Calculated properties

[MACE-MPA-0 (machine-learned potential)] Sc2Zr2Ag [I4/mmm]: B_0 = 70 GPa